Q: What does DFT (PBEsol) give for orthorhombic ordered Ge0.25Si0.75O2 [Immm, no. 71] (+3% biaxial strain parallel to (010))?
A: The hole effective mass (harmonic mean over directions) is 1.301 mₑ, the total energy per atom referenced to zero strain is 31.90 meV per atom and the average in-plane stress (σ_xx + σ_yy)/2 (tensile > 0) is 19.45 GPa.